Computed values

crystal, system, theory, remark, result
"Y-doped polar orthorhombic (Pca2_1) Hf0.5Zr0.5O2 with Y on 6.25% of cation sites, compensating vacancies on 1.56% and uncompensated vacancies on 1.56% of the O sites", "stress-free boundary conditions, one quasirandom Hf15Zr15Y2O62 simulation cell, whole-cell polarization switching that swaps polar and spacer layers", DFT-PBEsol, not checked against measurements; an electronic state is unsure, "switching barrier 42.3 meV per formula unit; energy of the reversed state relative to the start, with the dopants left in place 14.7 meV per formula unit; spontaneous polarization (half the charge switched along c) 46.1 μC/cm²"
wurtzite ZnO with Mg on 33.3% of the cation sites, "(0001) film at 0% biaxial strain, one quasi-random Zn32Mg16O48 cell, lowest unconstrained path found for polarization reversal in 48 formula units", r2SCAN+rVV10, not checked against measurements, switching barrier 60.5 meV per formula unit
wurtzite-type AlN with yttrium substituted on 16.7% of the cation sites, "(0001) thin film, in-plane biaxial strain -3%, one Al40Y8N48 quasirandom supercell, homogeneous ferroelectric switching along the path through the planar h-BN-like configuration", DFT (LDA), not checked against measurements, "switching barrier 565.3 meV per formula unit; energy of the reversed state relative to the start, with the dopants left in place 7.6 meV per formula unit"
Ge-alloyed polar Pca2₁ ZrO2 with Ge on 6.25% of cation sites, "(111) film, -1% biaxial strain, one Zr30Ge2O64 SQS, lowest-barrier unconstrained switching path found, 32 f.u.", r2SCAN+rVV10, not checked against measurements; the path passes a structure below both polar states, switching barrier 2.1 meV per formula unit
wurtzite-type GaN with scandium substituted on 33.3% of the cation sites, "zero stress, one Ga32Sc16N48 SQS supercell, best unconstrained minimum-energy path found for switching 48 f.u.", DFT-PBEsol, not checked against measurements, switching barrier 82.1 meV per formula unit
wurtzite-type ZnO with calcium substituted on 4.17% of the cation sites, "zero stress, one Zn46Ca2O48 SQS supercell, best unconstrained minimum-energy path found for switching 48 f.u.", DFT-PBEsol, not checked against measurements, switching barrier 53.9 meV per formula unit
wurtzite GaN with Lu on 16.7% of the cation sites, "(0001) film at -2% biaxial strain, one quasi-random Ga40Lu8N48 cell, uniform polarization reversal through the layered hexagonal structure", HSE06 on r2SCAN+rVV10 geometries, not checked against measurements, switching barrier 542.1 meV per formula unit
wurtzite GaN with Er on 50% of the cation sites, "stress-free, one quasi-random Ga24Er24N48 cell, lowest unconstrained path found for polarization reversal in 48 formula units", r2SCAN+rVV10, not checked against measurements; the saddle is unconfirmed, switching barrier 48.6 meV per formula unit
polar orthorhombic (Pca21) HfO2 with Dy on 6.25% of the cation sites and compensating vacancies on 1.56% of the O sites, "cell relaxed to zero stress, single Hf30Dy2O63 SQS, all units switched together via the tetragonal structure", DFT-PBEsol, not checked against measurements; the tetragonal structure is distorted, "switching barrier 63.0 meV per formula unit; energy of the reversed state relative to the start, with the dopants left in place 17.1 meV per formula unit; spontaneous polarization (half the charge switched along c) 49.6 μC/cm²"
wurtzite-type GaN with antimony substituted on 25% of the cation sites, "stress-free, single Ga36Sb12N48 special quasirandom structure, collective polarization reversal through the hexagonal-BN-like intermediate", DFT (LDA), not checked against measurements; an electronic state is unsure, "switching barrier 414.6 meV per formula unit; energy of the reversed state relative to the start, with the dopants left in place 38.2 meV per formula unit; spontaneous polarization (half the charge switched along c) 125.2 μC/cm²"
noncentrosymmetric orthorhombic Pca2₁ polymorph of HfO2, "(011) film, ε_biax = -1%, homogeneous ferroelectric switching, oxygen-crossing path, Pbcm intermediate structure", DFT (LDA), not checked against measurements, switching barrier 157.7 meV per formula unit; spontaneous polarization (half the charge switched along c) 66.7 μC/cm²
polar Pca2₁ ZrO2 with cation-site fractions of 6.25% Y and 6.25% Nb, "cell relaxed to zero stress, single Zr28Y2Nb2O64 SQS, all units switched together via the tetragonal structure", HSE06 on r2SCAN+rVV10 geometries, not checked against measurements; probably an upper bound, switching barrier 28.5 meV per formula unit
polar Pca2₁ Hf0.5Zr0.5O2 with cation-site fractions of 12.5% Lu and 12.5% Nb, "zero stress, one Hf12Zr12Lu4Nb4O64 SQS supercell, best unconstrained minimum-energy path found for switching 32 f.u.", DFT (LDA), not checked against measurements, switching barrier 35.9 meV per formula unit
polar orthorhombic ZrO2 (space group Pca2_1) with 6.25% of the cations replaced by Y and 3.12% of the anions replaced by F, "0 GPa, one Zr30Y2O62F2 quasirandom supercell, spatially uniform +P to −P switching, cross-plane oxygen motion through Pbcm", DFT (r2SCAN), not checked against measurements, "switching barrier 137.9 meV per formula unit; energy of the reversed state relative to the start, with the dopants left in place 0.0 meV per formula unit; spontaneous polarization (half the charge switched along c) 65.9 μC/cm²"
"polar orthorhombic (Pca21) HfO2 with Al on 12.5% of the cation sites and compensating vacancies on 3.12% of the O sites, with the dopants clustered on neighbouring sites", "stress-free, Hf28Al4O62 cell, uniform polarization reversal with the polar and spacer layers swapping roles", DFT-PBEsol, not checked against measurements, "switching barrier 71.5 meV per formula unit; energy of the reversed state relative to the start, with the dopants left in place 31.0 meV per formula unit; spontaneous polarization (half the charge switched along c) 45.4 μC/cm²"
polar orthorhombic (Pca21) Hf0.5Zr0.5O2 with Sb on 12.5% of the cation sites and compensating vacancies on 3.12% of the O sites, "cell relaxed to zero stress, single Hf14Zr14Sb4O62 SQS, all units switched together via the tetragonal structure", DFT-PBEsol, not checked against measurements, "switching barrier 46.2 meV per formula unit; energy of the reversed state relative to the start, with the dopants left in place 25.8 meV per formula unit; spontaneous polarization (half the charge switched along c) 38.4 μC/cm²"